r²SCAN predicts that Hf$_{5}$BN$_{4}$ (#87) has a second-highest principal plasma energy divided by the highest of 0.82, a solar-weighted absorptance of a planar surface of 35 %, a visible light transmittance of a film 10 nm thick of 64 %, a Q$_{LSP}$ (−ε′/ε″) at 633 nm of 1.27, a reflectivity R(λ = 633 nm) of 64 % and a reflectance difference between polarizations at 633 nm of 5 points.
r2SCAN+U predicts that alpha-NaMnO2 (C2/m) has a bulk elastic modulus of 105 GPa.